Computed values

We ran PBE0-D3(BJ) on the gas-phase reaction CH2CCCCH2 → CH2CCCCH + H and found that its ΔHr(T = 298 K) is 335.0 kJ mol⁻¹ and its reaction entropy ΔS at T = 298 K and p = 1 bar is 125 J/(mol K).
We ran PBE0-D3(BJ) on r2SCAN+rVV10 geometries on the reaction Si-N + H2 → Si-H + H-N of one molecule with one Si-N bond in SiOCN glass (H atomic fraction 11%, model stoichiometry Si40O40N18C10H14) (at one 1.73 Å bond picked as typical, with the attacked Si bonded to 2 O, 1 N and 1 C, and the leaving N to 3 Si at angles of 116° and 118° to the bond) (remark: the same calculation in r2SCAN+rVV10 missed its lab check on reaction energies; the glass is a bond-switching model; the attacked bond doesn't fully break) and found that its ΔrE relative to the infinitely separated molecule and glass, negative if exoergic is 1.59 eV.
We ran r2SCAN+rVV10 on the reaction 1/2 H2(g) → H(surface) on H-passivated Si(110) slab, one H per top Si atom, with 6.4 H per square nanometre adsorbed on it (1.25 nm² cell) (remark: this method missed its lab check on metals; a rebuilt layer, which a real surface needn't reach) and found that its average reaction energy from zero to this coverage is 0.06 eV and its ΔEr averaged over the coverage interval starting at 4.8 nm⁻² and ending at this coverage is 0.02 eV.
When the formation of MoO(NH2NH)(OH)I2 from MoO2I2 and N2H4 via gas-phase addition is calculated with r2SCAN-D4//ωB97X-D3(BJ) (remark: not checked against measurements), the ΔHr(T = 298 K) is -49.7 kJ mol⁻¹.
When a self-supporting film (orientation (100), thickness 1.83 nm) of Nb in Im-3m (11 atomic layers, 300 K, current along [001], by projection on atomic spheres) is calculated with r2SCAN, the proportion of the total ballistic conductance G_bal in atomic plane 1, counting from the top is 7.5 %, the proportion of the total ballistic conductance G_bal in atomic plane 2, counting from the top is 6.2 %, the proportion of the total ballistic conductance G_bal in atomic plane 3, counting from the top is 8.6 %, the proportion of the total ballistic conductance G_bal in atomic plane 4, counting from the top is 10.6 %, the proportion of the total ballistic conductance G_bal in atomic plane 5, counting from the top is 11.2 % and the proportion of the total ballistic conductance G_bal in atomic plane 6, counting from the top is 11.7 %.
We ran TASK on r2SCAN+rVV10 geometries on a polar tetragonal (P4mm) KNbO3(001) slab between the (001) faces of two short-circuited platinum electrodes (17 cation planes thick, ending in KO, fcc Pt strained to fit the film, abrupt single-domain model) (remark: the same calculation in HSE06 missed its lab check) and found that its electron Schottky barrier height with polarization pointing away from the interface is 1.57 eV, its electron barrier height for polarization directed toward the interface is 0.63 eV, its hole Schottky barrier height with polarization pointing away from the interface is 0.87 eV and its hole Schottky barrier height with polarization pointing toward the interface is 1.81 eV.
We ran optB88-vdW//rev-vdW-DF2 on COOH(ads) → CO2(ads) + H(ads) on NiSi(010) (Ni/Si termination, b < a < c) (remark: not checked against measurements) and found that its reaction energy with each species adsorbed separately is -0.55 eV.
When the reaction CH3CH2CH2* → CH3CHCH2* + H* on Mo(321) is calculated with optB88-vdW//rev-vdW-DF2 (remark: not checked against measurements), the reaction energy with each species adsorbed separately is -0.34 eV.
We ran r2SCAN-D4//ωB97X-D3(BJ) on gaseous MnI(CO)4 (name: tetracarbonyliodomanganese) (remark: not checked against measurements; probably a little low, as the bonds to iodine come out too short) and found that its vertical electron affinity (VEA) is 2.34 eV and its anion VDE is 2.83 eV.
We ran PBEsol ΔSCF on r2SCAN geometries on P incorporated on the O sublattice (P_O) in InGaZnO4 (indium gallium zinc oxide) in P2/m (Ga and Zn ordered in rows, charge -1, on the O site with 1 Zn at 1.98 Å and 3 In at 2.15 to 2.17 Å, atom: Zn with 4 O at 2.00 to 2.10 Å and 1 P at 2.17 Å, 2.2 Å from the defect) (remark: such values missed their lab check, which had only other elements) and found that its ΔEB(Zn 2p) relative to the perfect crystal is -0.19 eV.
When a MoS2(bottom)/WS2(middle)/MoS2(top) trilayer in AbA CaC AbA registry (sites lettered from the bottom, anions in capitals, strained to a common lattice) is calculated with r2SCAN+rVV10 (remark: not checked against measurements), the interplanar spacing across the van der Waals gap between layers 1 and 2 from the bottom is 3.113 Å and the interplanar spacing across the van der Waals gap between layers 2 and 3 from the bottom is 3.113 Å.
When the reaction C6H4N3* + H* → benzotriazole at a full inhibitor layer of benzotriazole (bound by benzotriazole + OH* → C6H4N3* + H2O; 3.6 per nm²) on amorphous Al2O3 with 7.2 OH per nm² (1.11 nm² cell) is calculated with r2SCAN+rVV10 (remark: this method missed its lab check on layers' densities and losses; one patch of a glass that a learned potential made; other bonds change too; the slab has a lower form), the barrier height is 0.04 eV, the max ΔE‡ from a minimum on the path is 0.11 eV, the ΔE_rxn to the adsorbed products is -0.21 eV, the energy change of reaction, with the gaseous product released from the surface is 1.43 eV and the ΔE_des (gaseous product) is 1.63 eV.
We ran r2SCAN-D4//ωB97X-D3(BJ) on the GaI2⁻ + F dissociation channel of electron attachment to an isolated GaFI2 molecule (remark: not checked against measurements) and found that its reaction threshold energy from thermochemistry at 0 K is 1.96 eV.
When the reaction Ti(N(CH3)2)3Cp(g) + 2 SiH2I2(g) → TiSi2(s) + CpH(g) + 3 CH3NCH2(g) + H2(g) + 4 HI(g) is calculated with r2SCAN+rVV10//rev-vdW-DF2 (remark: this method missed its lab check, putting depositions too far uphill), the electronic energy of reaction is 7.34 eV, the Gibbs reaction energy at 200 °C, all gases at 1 bar each is 2.70 eV, the Gibbs reaction energy at 300 °C, all gases at 1 bar each is 1.87 eV and the Gibbs reaction energy at 400 °C, all gases at 1 bar each is 1.04 eV.
When the reaction Ru(Me-amd)(CO)* → Ru(CO)* + Me-amd* on Al-terminated RuAl(100) (Me-amd: N,N'-dimethylacetamidinate) is calculated with r2SCAN+rVV10//rev-vdW-DF2 (remark: the same calculation in rev-vdW-DF2 missed its lab check), the Ea from the adsorbed reactant is 0.83 eV.
We ran transition-state theory with Eckart tunneling on ωB97M-V//ωB97X-D3(BJ) on the silyl-transfer reaction TiBr4 + SiH2Cl2 → Ti(SiHCl2)Br3 + HBr in the gas phase (remark: not checked against measurements) and found that its log10 k_HPL at 100 °C (k in cm³/molecule/s) is -41.1, its log10 k_HPL at 200 °C (k in cm³/molecule/s) is -35.3, its log10 k_HPL at 300 °C (k in cm³/molecule/s) is -31.6 and its log10 k_HPL at 400 °C (k in cm³/molecule/s) is -28.9.
When In on Rh's site at the top of the slip by 1/6[11-2] on (111) in Rh in Fm-3m is calculated with RPBE on r2SCAN geometries (remark: not checked against measurements), the E_seg at the site nearest the fault plane, negative for binding is -0.173 eV.
We ran r2SCAN on wurtzite GaN with 25% Zn and 25% Zr on the cation sublattice (stress-free, one quasi-random Ga24Zn12Zr12N48 cell, single domain) (remark: the same calculation in r2SCAN+rVV10 missed its lab check) and found that its 33 component of the piezoelectric strain tensor d is 21.9 pm/V, its 31 component of the piezoelectric strain tensor d is -7.9 pm/V, its 15 component of the piezoelectric strain tensor d is -3.6 pm/V and its piezoelectric strain coefficient d33,f of a laterally clamped film, along c is 12.88 pm/V.
When vanadium on Zr's site in free-standing monolayer 1T-ZrS2 is calculated with HSE06 (remark: such values missed their lab check), the acceptor level (0/-) above Ev is 0.76 eV, the acceptor level (0/-) below Ec is 1.29 eV, the absolute (0/-1) transition level (vacuum level = 0) is -6.34 eV, the double acceptor level (-/2-) above Ev is 2.15 eV, the double acceptor level (-/2-) below Ec is -0.10 eV and the absolute (-1/-2) transition level (vacuum level = 0) is -4.96 eV.
When AlN, layered hexagonal, buckling suppressed by constraint, In dopant on 33.3% of cation sites (stress-free, one quasi-random Al32In16N48 cell) is calculated with HSE06 on r2SCAN+rVV10 geometries (remark: not checked against measurements), the highest occupied level relative to that of the wurtzite phase, aligned at the anions is 0.75 eV and the conduction band minimum relative to that of the wurtzite phase, anion-aligned is 0.21 eV.
We ran r2SCAN+rVV10 on the reaction O-H* + Hf(NMe2)4 → O-Hf(NMe2)3* + HNMe2 (Hf(NMe2)4 = tetrakis(dimethylamido)hafnium) at a full inhibitor layer of butanethiol (bound by BuSH + OH* → C4H9S* + H2O; 5.7 per nm²), less one molecule per cell, on wurtzite CoO(0001) with 5.7 bridging OH per nm² (a model of native cobalt oxide) (1.40 nm² cell) (remark: not checked against measurements; from a constrained structure, not a true saddle) and found that its transition-state energy relative to the separated reactants is 2.88 eV and its energy barrier with respect to the adsorbed state is 3.45 eV.
When the gas-phase dissociation GaMe(OEt) → GaMe + OEt is calculated with r2SCAN-D4//ωB97X-D3(BJ) (remark: not checked against measurements; a structure keeps a stray imaginary mode), the BDE(0 K) is 2.33 eV.
When the reaction [C5H4N]* + MoCl5 → Cl* + [C5H4N]MoCl4* at a full inhibitor layer of pyridine (bound by pyridine → C5H4N* + ½ H2; 4.5 per nm²) on clean TiN(100) (1.78 nm² cell) is calculated with r2SCAN+rVV10 (remark: not checked against measurements; a structure isn't fully relaxed; from a constrained structure, not a true saddle; its electronic state is in doubt; the adsorbed precursor is ionized, so this holds only at about one per cell), the energy barrier with respect to the adsorbed state is 3.64 eV.
We ran RPBE//rev-vdW-DF2 on CF3 adsorbed on Pt(111) (remark: the same calculation in rev-vdW-DF2 missed its lab check) and found that its formation energy referenced to gas-phase HF, CH4 and H2 is 2.91 eV.
We ran PBE0-D3(BJ) on the gas-phase reaction Zr(CH2SiMe3)(NMe2)3 → Zr(NMe2)3 + CH2SiMe3 and found that its Zr-L bond length in the reactant (L = leaving ligand, bound through C) is 2.268 Å, its summed Wiberg-Mayer bond order to the departing ligand is 0.74, its k_rel (relaxed force constant) of the bond undergoing dissociation is 156 N/m, its net Bader charge on the leaving group in the reactant is -0.62 e and its De to unrelaxed fragments is 377 kJ mol⁻¹.
When the gas-phase dissociative ionization e⁻ + InCpMe → InMe + Cp⁺ + 2 e⁻ is calculated with ωB97M-V//ωB97X-D3(BJ) (remark: not checked against measurements), the reaction threshold energy from thermochemistry at 0 K is 9.47 eV.
When the dissociation of aqueous C2H4N3⁺ into H⁺ and C2H3N3 (ligand, in any protonation state: 1,2,3-triazole) is calculated with r2SCAN-D4/SMD//B3LYP-D4 with no outer waters and a literature proton hydration energy (remark: the same calculation in ωB97M-V/SMD missed its lab check; the method's mean absolute error on like measurements is 3.4 log units), the ionisation constant pKa at 25 °C is -0.8.
We ran optB88-vdW//r2SCAN+rVV10 on the reaction [C2F3O2]* + Mo(CO)6 → [C2F3O2]Mo(CO)5* + CO at a full inhibitor layer of CF3COOH (bound by CF3COOH + OH* → C2O2F3* + H2O; 3.4 per nm²) on amorphous SiO2 with 4.1 OH per nm² (1.45 nm² cell) (remark: not checked against measurements; an unconfirmed saddle; one patch of a glass that a learned potential made; the slab has a lower form) and found that its transition-state energy relative to the separated reactants is 0.63 eV and its energy barrier with respect to the adsorbed state is 1.37 eV.
We ran LDA on P21/c Hf0.5Zr0.5O2 co-doped with 3.12% Al on the cation sublattice and 1.56% F on the anion sublattice (stress-free, one quasi-random Zr16Hf15AlO63F cell) (remark: not checked against measurements) and found that its energy referenced to the polar Pca21 structure is -42.6 meV per formula unit.
We ran transition-state theory on ωB97M-V//r2SCAN+rVV10 on the reaction O-H* + HfCp(NMe2)3 → O-Hf(NMe2)3* + CpH (HfCp(NMe2)3 = (cyclopentadienyl)tris(dimethylamido)hafnium) on hydroxylated monoclinic ZrO2(-111), with 4.5 bridging OH per nm² (1.33 nm² cell, gas at 10 Pa) (remark: r2SCAN+rVV10 missed its lab check on sticking probabilities; a lower, reacted state exists; includes a rearrangement of the surface; other bonds change too; with estimated vibrations) and found that its lg(r_net / s⁻¹) per site, competing pathways excluded, T = 150 °C is 3.5, its lg(r_net / s⁻¹) per site, competing pathways excluded, T = 250 °C is 1.8, its lg(r_net / s⁻¹) per site, competing pathways excluded, T = 350 °C is 0.6 and its lg(r_net / s⁻¹) per site, competing pathways excluded, T = 450 °C is -0.3.
When Si substituting for Co at the coincidence interface of Si-terminated CoSi2(111) with Ta-terminated WC-type TaN(0001) (substituting on the most open Co site, one antisite atom per 0.86 nm², matched at 7:12 surface cells, rotated by 10.9°, TaN strained by -2.2% and -2.2%) is calculated with r2SCAN (remark: not checked against measurements; an idealized interface, with no sites tried inside the TaN), the ΔE_seg from a substitutional site in bulk CoSi2 (negative = attractive) is -0.36 eV.
We ran CCSD(T)//ωB97X-D3(BJ) on IrOBr2 → IrOBr + Br (gas phase) (remark: not checked against measurements; some of this molecule's thresholds have a large triples correction; includes a large, rough spin-orbit shift; spin-contaminated) and found that its BDE(0 K) is 2.42 eV.